{"compound": "CsF6GaNi", "space_group": "#149", "method": "r2SCAN+U", "nearest-neighbour bond length d(Ga–F) [angstrom]": 1.90, "nearest-neighbour bond length d(Ni–F) [angstrom]": 2.02, "nearest-neighbour bond length d(Cs–F) [angstrom]": 2.97}
{"compound": "Cr2Ni5Rh5", "space_group": "#12", "method": "r2SCAN", "nearest-neighbour bond length d(Cr–Rh) [angstrom]": 2.52, "nearest-neighbour bond length d(Cr–Ni) [angstrom]": 2.56, "closest Ni–Ni contact distance [angstrom]": 2.58, "nearest-neighbour bond length d(Ni–Rh) [angstrom]": 2.58}
{"compound": "Er2Mo3O10(SeO3)2·H2O", "space_group": "#11", "method": "r2SCAN", "nearest-neighbour bond length d(H–O) [angstrom]": 0.98, "nearest-neighbour bond length d(Se–O) [angstrom]": 1.68, "nearest-neighbour bond length d(Mo–O) [angstrom]": 1.73, "nearest-neighbour bond length d(Er–O) [angstrom]": 2.14}
{"compound": "Li5TcO6", "space_group": "C2/m", "method": "r2SCAN", "nearest-neighbour bond length d(Tc–O) [angstrom]": 1.87, "nearest-neighbour bond length d(Li–O) [angstrom]": 2.03}
{"compound": "MgSb", "space_group": "#61", "method": "r2SCAN+rVV10", "nearest-neighbour bond length d(Mg–Sb) [angstrom]": 2.84}
{"compound": "potassium manganese trichloride", "space_group": "#62", "method": "r2SCAN+U", "nearest-neighbour bond length d(Mn–Cl) [angstrom]": 2.43, "nearest-neighbour bond length d(K–Cl) [angstrom]": 3.19}
{"compound": "Ge2Mn6ScSn4", "space_group": "#191", "method": "r2SCAN", "nearest-neighbour bond length d(Mn–Ge) [angstrom]": 2.54, "nearest-neighbour bond length d(Mn–Sn) [angstrom]": 2.83, "nearest-neighbour bond length d(Sc–Sn) [angstrom]": 2.88}
{"compound": "C10H10Cl2CuN2", "space_group": "#14", "method": "r2SCAN+rVV10", "nearest-neighbour bond length d(H–C) [angstrom]": 1.08, "nearest-neighbour bond length d(N–C) [angstrom]": 1.34, "nearest-neighbour bond length d(N–Cu) [angstrom]": 1.99, "nearest-neighbour bond length d(Cu–Cl) [angstrom]": 2.31}
{"compound": "Tl3Bi3US8", "space_group": "R-3m", "method": "r2SCAN+rVV10", "nearest-neighbour bond length d(U–S) [angstrom]": 2.73, "nearest-neighbour bond length d(Bi–S) [angstrom]": 2.83, "nearest-neighbour bond length d(Tl–S) [angstrom]": 3.17}
{"compound": "Hg2MnSe6Ta2", "space_group": "#12", "method": "r2SCAN+rVV10", "nearest-neighbour bond length d(Ta–Se) [angstrom]": 2.58, "nearest-neighbour bond length d(Mn–Se) [angstrom]": 2.63, "nearest-neighbour bond length d(Hg–Se) [angstrom]": 3.31}
{"compound": "MnNaS4Ti", "space_group": "#10", "method": "r2SCAN", "nearest-neighbour bond length d(Ti–S) [angstrom]": 2.40, "nearest-neighbour bond length d(Mn–S) [angstrom]": 2.44, "nearest-neighbour bond length d(Na–S) [angstrom]": 2.88}
{"compound": "LiAcPu2N4", "space_group": "Cmcm", "method": "r2SCAN", "nearest-neighbour bond length d(Li–N) [angstrom]": 1.97, "nearest-neighbour bond length d(Pu–N) [angstrom]": 2.26, "nearest-neighbour bond length d(Ac–N) [angstrom]": 2.66}
{"compound": "Tl2Bi2SnS6", "space_group": "P-31m", "method": "r2SCAN+rVV10", "nearest-neighbour bond length d(Sn–S) [angstrom]": 2.59, "nearest-neighbour bond length d(Bi–S) [angstrom]": 2.82, "nearest-neighbour bond length d(Tl–S) [angstrom]": 3.25}
{"compound": "Y7Ga3N2", "space_group": "Cmmm", "method": "r2SCAN", "nearest-neighbour bond length d(Y–N) [angstrom]": 2.31, "nearest-neighbour bond length d(Y–Ga) [angstrom]": 3.09}
{"compound": "V4Pt5Zn", "space_group": "P4/mmm", "method": "r2SCAN", "nearest-neighbour bond length d(V–Pt) [angstrom]": 2.68, "nearest-neighbour bond length d(Pt–Zn) [angstrom]": 2.70}
{"compound": "AlCoF6Li", "space_group": "#102", "method": "r2SCAN+U", "nearest-neighbour bond length d(Al–F) [angstrom]": 1.81, "nearest-neighbour bond length d(Li–F) [angstrom]": 2.00, "nearest-neighbour bond length d(Co–F) [angstrom]": 2.02}
{"compound": "Rb2NaUF8", "space_group": "I-4m2", "method": "r2SCAN+U", "nearest-neighbour bond length d(U–F) [angstrom]": 2.20, "nearest-neighbour bond length d(Na–F) [angstrom]": 2.63, "nearest-neighbour bond length d(Rb–F) [angstrom]": 2.73}
{"compound": "C8H14CuN4O8", "space_group": "P21/c", "method": "r2SCAN+rVV10", "nearest-neighbour bond length d(O–H) [angstrom]": 0.97, "nearest-neighbour bond length d(N–H) [angstrom]": 1.04, "nearest-neighbour bond length d(C–H) [angstrom]": 1.08, "nearest-neighbour bond length d(C–O) [angstrom]": 1.24, "closest N–N contact distance [angstrom]": 1.33, "nearest-neighbour bond length d(C–N) [angstrom]": 1.34}
{"compound": "Ba2Ag5Ga4", "space_group": "C2/m", "method": "r2SCAN", "closest Ga–Ga contact distance [angstrom]": 2.46, "nearest-neighbour bond length d(Ag–Ga) [angstrom]": 2.58, "nearest-neighbour bond length d(Ba–Ga) [angstrom]": 3.41}
{"compound": "C9H24Ga2N2", "space_group": "#13", "method": "r2SCAN+rVV10", "nearest-neighbour bond length d(H–C) [angstrom]": 1.09, "nearest-neighbour bond length d(N–C) [angstrom]": 1.47, "nearest-neighbour bond length d(Ga–C) [angstrom]": 1.97}
{"compound": "KPdPuSe3", "space_group": "Cmcm", "method": "r2SCAN+rVV10", "nearest-neighbour bond length d(Pd–Se) [angstrom]": 2.51, "nearest-neighbour bond length d(Pu–Se) [angstrom]": 2.83, "nearest-neighbour bond length d(K–Se) [angstrom]": 3.30}
{"compound": "CrPt2Rh", "space_group": "#139", "method": "r2SCAN", "nearest-neighbour bond length d(Cr–Rh) [angstrom]": 2.71, "closest Pt–Pt contact distance [angstrom]": 2.71}
{"compound": "NpO12Sc6", "space_group": "#148", "method": "r2SCAN+U", "nearest-neighbour bond length d(Np–O) [angstrom]": 2.05, "nearest-neighbour bond length d(Sc–O) [angstrom]": 2.06}
{"compound": "ScFeRh4Al2", "space_group": "P4/mmm", "method": "r2SCAN", "nearest-neighbour bond length d(Fe–Rh) [angstrom]": 2.59, "nearest-neighbour bond length d(Rh–Al) [angstrom]": 2.59, "nearest-neighbour bond length d(Sc–Rh) [angstrom]": 2.67}